Calculated properties

* SnGe2Si9 (space group Cm), Ga substituting for Sn, 1 in 4: r2SCAN+rVV10 energy of substitution -0.05 eV
* Y<sub>2</sub>VPO<sub>8</sub> (space group No. 119), germanium-on-phosphorus substitution, 1 out of 4: r2SCAN+D3(BJ) energy of substitution 5.59 eV
* KICl<sub>2</sub> (space group No. 194), sodium-on-potassium substitution, 1 out of 8: DFT-HSE06 (remark: doubtful: it includes the strain energy of another functional's geometry) energy of substitution 0.54 eV
* RbIn5S8 (space group C2/m), Se substituting for S (site 4 of 4), 1 in 16: DFT-r2SCAN energy of substitution 0.24 eV
* MnRuFeGa (space group R3m), Si substituting for Ga, 1 in 8: PET-OMat-S (machine-learned potential) energy of substitution -1.17 eV
* Mg<sub>2</sub>GaPN<sub>4</sub> (space group No. 31), sulfur-on-nitrogen substitution (site 3 of 3), 1 out of 16: r2SCAN+SOC (remark: doubtful: it includes the strain energy of another functional's geometry) energy of substitution 2.59 eV
* MgAl2O4 (space group Cmcm), Ni substituting for Al, 1 in 20: DFT-r2SCAN energy of substitution 5.69 eV
* Al<sub>2</sub>BAs<sub>3</sub> (space group No. 119), zinc-on-boron substitution, 1 out of 5: DFT-HSE06 (remark: doubtful: it includes the strain energy of another functional's geometry) energy of substitution -1.26 eV
* AuCu<sub>2</sub>SbS<sub>4</sub> (space group No. 121), magnesium-on-gold substitution, 1 out of 4: DFT-r2SCAN energy of substitution -2.84 eV
* Sn<sub>6</sub>CGe<sub>5</sub> (space group No. 1), silicon-on-germanium substitution (site 5 of 5), 1 out of 10: DFT-r2SCAN energy of substitution 0.20 eV
* KAgCO<sub>3</sub> (space group No. 73), gallium-on-carbon substitution, 1 out of 4: r2SCAN+D4 energy of substitution 2.55 eV
* Pb<sub>7</sub>S<sub>5</sub>Se<sub>2</sub> (space group No. 12), gold-on-lead substitution (site 4 of 4), 1 out of 21: r2SCAN+SOC (remark: doubtful: it includes the strain energy of another functional's geometry) energy of substitution 1.87 eV
* HgTe (space group F-43m), Co substituting for Hg, 1 in 16: MACE-MPA-0 (machine-learned potential) energy of substitution 1.02 eV
* TiS<sub>2</sub>I<sub>2</sub>, antimony-on-sulfur substitution (site 1 of 2) in a sheet, 1 out of 12: vdW-DF-C09 (remark: doubtful: it includes the strain energy of another functional's geometry) energy of substitution 1.85 eV
* Mg<sub>3</sub>Au<sub>2</sub>Ag<sub>2</sub> (space group No. 12), calcium-on-magnesium substitution (next to 2 Ag, 6 Au and 6 Mg), 1 out of 12: DFT-r2SCAN energy of substitution 0.07 eV
* infinite-layer SrCuO<sub>2</sub> (space group No. 123), scandium-on-strontium substitution, 1 out of 8: TM (remark: doubtful: it includes the strain energy of another functional's geometry) energy of substitution -1.54 eV